formula  space group  system  functional  remark  result
Ho<sub>2</sub>Co<sub>2</sub>Al  Immm  (001) facet  RPBE  on (001), nearest to Co and Ho  dissociative adsorption barrier of gas-phase N<sub>2</sub> (RPBE) 0.59 eV
ScNi4Sn  F-43m  (100) surface  RPBE  on (100), nearest to Ni  dissociative adsorption barrier of gas-phase N<sub>2</sub> (RPBE) 2.30 eV; ΔE‡(N<sub>2</sub>* dissociation, RPBE) 2.56 eV; transition-state energy E<sub>TS</sub> for dissociative adsorption of N<sub>2</sub> with the RPBE functional 2.3 eV
Fe2MnSi  P42/mmc  (211) surface  RPBE  on (211), next to Fe and Mn  dissociative adsorption barrier of gas-phase N<sub>2</sub> (RPBE) 0.48 eV; ΔE‡(N<sub>2</sub>* dissociation, RPBE) 0.97 eV; transition-state energy E<sub>TS</sub> for dissociative adsorption of N<sub>2</sub> with the RPBE functional 0.48 eV; RPBE dissociative adsorption energy of N<sub>2</sub> (adjacent fragments) -0.96 eV
Eu<sub>2</sub>Co<sub>17</sub>  R-3m  (10-11) facet  RPBE  on (10−11), next to Co and Eu  dissociative adsorption barrier of gas-phase N<sub>2</sub> (RPBE) 0.92 eV; ΔE‡(N<sub>2</sub>* dissociation, RPBE) 1.51 eV; transition-state energy E<sub>TS</sub> for dissociative adsorption of N<sub>2</sub> with the RPBE functional 0.92 eV; RPBE dissociative adsorption energy of N<sub>2</sub> (adjacent fragments) -0.14 eV